DFT results

formula	symmetry	theory	remark	result
lithium orthotitanate (Li4TiO4)	Cmcm	r2SCAN shifted to the HSE06 gap	-	refractive index along the a axis at 589 nm 1.83; n_b(589 nm) 1.76; real part of the refractive index for E ∥ c at 589 nm 1.80
La6AsS5	C2/m	r2SCAN+rVV10	metallic, and in good metals electrons carry most of the heat	B/G 1.90; longitudinal wave speed c_L 5.02 km/s; v_t 2.79 km/s; v_m 3.11 km/s; Debye characteristic temperature 313 K; minimum lattice thermal conductivity 0.67 W/(m K)
Y2H4Se	R-3m	r²SCAN	-	Y 4d PDOS per atom integrated over occupied states 1.9; mean energy of the filled yttrium 4d states measured from the valence band edge -3.71 eV; H 1s PDOS per atom integrated over occupied states 1.2; mean energy of the filled hydrogen 1s states measured from the valence band edge -4.04 eV; Se 4p PDOS per atom integrated over occupied states 4.6; mean energy of the filled selenium 4p states measured from the valence band edge -3.11 eV
CoAgRbCl4	P21/m	r2SCAN+U+rVV10	-	electron DOS effective mass 9.7 m_e; N_C (300 K) 7.6e+20 per cm³; energy of the next same-spin conduction band above the lowest conduction band 0.13 eV; effective hole mass 4.0 m_e; density of states effective mass of holes 8.8 m_e; valence-band effective DOS at 300 K 6.5e+20 per cm³